According to r²SCAN on HSE06 geometries, a defect pair of Ge at the Al position and Ca at the Al position in α-aluminum(III) oxide (charge +2, spin 1, about C1 symmetry, nucleus: Ca with 6 O at 2.07 to 2.35 Å, part of the defect, 4.13 Å from the atom with the most spin) has a quadrupole coupling eQVzz/h of ⁴³Ca of 4.20 MHz and a net spin on the atom (in its Voronoi cell) of 0.029 electrons.